DFT results

PBEsol run on cubic Al1 Ni1 (space group Pm-3m), ledge along [011] on the (100) surface terminated by the Al layer, unreconstructed, one layer high, from the vicinal (6 -1 1) surface with terraces 12.2 Å wide, third lowest-energy edge termination in PBEsol at midway chemical potentials, whose least coordinated atom is Al with 4 neighbours, with 1 more Al atom per period than the crystal and its terraces would have, for the Ni atom with 11 neighbours within 2.98 Å finished: displacement u⊥ from the bulk lattice site (normal to the vicinal plane, positive outwards) = -0.03 angstrom, average bond length change relative to bulk = -1.2 %, centre of the occupied d band (εd − EF) = -2.54 eV
PBEsol run on RuAl (space group Pm-3m), step along [011] on the Al-ended (100) surface, unreconstructed, one layer high, from the vicinal (2 -1 1) surface with terraces 4.2 Å wide, third lowest-energy edge termination in PBEsol at midway chemical potentials, whose least coordinated atom is Ru with 8 neighbours, with 1 fewer Al atom per period than the crystal and its terraces would have, for the Al atom with 8 neighbours within 3.09 Å finished: displacement u⊥ from the bulk lattice site (normal to the vicinal plane, positive outwards) = -0.09 angstrom, average bond length change relative to bulk = -1.5 %
PBEsol run on cubic N1 Ti1 (space group Fm-3m), close-packed B-type step (triangular microfacet) on the N-terminated (111) surface, unreconstructed single-layer step, vicinal (553) surface, terrace width 11.2 Å, second most stable edge termination in PBEsol at mid-range chemical potentials, lowest-coordinated atom N (CN 2), 0.33 excess N atoms per period relative to bulk and terraces, for the N atom with CN 4 (cutoff 2.53 Å) finished: displacement u⊥ from the bulk lattice site (normal to the vicinal plane, positive outwards) = -0.19 angstrom, average bond length change relative to bulk = -4.9 %